Rb2MoBr5Cl in Fmm2, #42 | r²SCAN+U+rVV10 | mean Bader basin volume (Rb) 28.2 Å³ | mean Bader basin volume (Mo) 13.4 Å³ | mean Bader basin volume (Br) 35.7 Å³ | mean Bader basin volume (Cl) 31.4 Å³